CdMgS2 in P3m1, Al substituting for Cd, 1 in 9 by GGA-PBEsol -> substitution energy 0.1 eV
CuPt-ordered Ga2PAs, sulfur substitutional on arsenic, site fraction 1/7 by PBE+D4 (remark: doubtful: it includes the strain energy of another functional's geometry) -> substitution energy 0.0 eV